DFT results

| Crystal | Case | Theory | Remark | Result |
|---|---|---|---|---|
| the reaction SiI4* → SiI3* + I* on Si-terminated CoSi2(111) | - | rev-vdW-DF2 | this method missed its lab check | activation energy (Ea) relative to the adsorbed reactant state 0.17 eV; transition-state energy referenced to the vapour-phase reactant -0.56 eV |
| C6* (chain) → CCCCC* + C* on Ir(111) | chain-C6: a chain of bare carbon atoms | RPBE//rev-vdW-DF2 | - | activation energy (Ea) relative to the adsorbed reactant state 1.54 eV |
| the reaction SiCl3I* → SiCl2I* + Cl* on Si-terminated NiSi2(111) | - | r2SCAN+rVV10//rev-vdW-DF2 | the same calculation in rev-vdW-DF2 missed its lab check | activation energy (Ea) relative to the adsorbed reactant state 1.24 eV; transition-state energy referenced to the vapour-phase reactant 0.73 eV |
| reaction C6H6* → cyclo[CCHCHCHCHCH]* + H* on Si-terminated TiSi(210) (axes b < c < a) | - | rev-vdW-DF2 | this method missed its lab check | activation energy (Ea) relative to the adsorbed reactant state 1.19 eV; transition-state energy referenced to the vapour-phase reactant 0.54 eV |